Calculated properties

cubic In4Fe4Co4Zr3Hf (#215)
functional: MACE-MPA-0 (machine-learned potential)
remark: without LO-TO splitting
highest zone-center phonon frequency: 211 cm-1

tetragonal Sn2InCo4Sb (#139)
functional: MACE-MPA-0 (machine-learned potential)
remark: without LO-TO splitting
highest zone-center phonon frequency: 211 cm-1

C5H8N4O4 (Cc)
functional: SevenNet-0+D3(BJ) (machine-learned potential)
remark: without LO-TO splitting
highest zone-center phonon frequency: 3422 cm-1

cubic Ge7C (#215)
functional: GGA-PBEsol
remark: without LO-TO splitting
highest zone-center phonon frequency: 504 cm-1

tetragonal Mg5Ca2Si3 (#99)
functional: PET-MAD-S 1.6 (machine-learned potential)
remark: without LO-TO splitting
highest zone-center phonon frequency: 408 cm-1

Pd4AuCuSn2 (Pmmm), -4.5% biaxial strain in the (001) plane
functional: GGA-PBEsol
remark: without LO-TO splitting
highest zone-center phonon frequency: 239 cm-1

MoAu7 (P-6m2)
functional: GGA-PBEsol
remark: without LO-TO splitting
highest zone-center phonon frequency: 182 cm-1

cubic AlRhPtRu (#216)
functional: MACE-MPA-0 (machine-learned potential)
remark: without LO-TO splitting
highest zone-center phonon frequency: 229 cm-1

triclinic C2H2BClF3N (#2), at 0.5 GPa
functional: rVV10
remark: without LO-TO splitting
highest zone-center phonon frequency: 3070 cm-1

tetragonal TaYGe (#139)
functional: PET-MAD-S 1.6 (machine-learned potential)
remark: without LO-TO splitting
highest zone-center phonon frequency: 195 cm-1

tetragonal Fe2YCaO5 (#123)
functional: PET-OMat-S (machine-learned potential)
remark: without LO-TO splitting
highest zone-center phonon frequency: 585 cm-1

trigonal WTiCdO6 (#163)
functional: PET-MAD-S 1.6 (machine-learned potential)
remark: without LO-TO splitting
highest zone-center phonon frequency: 801 cm-1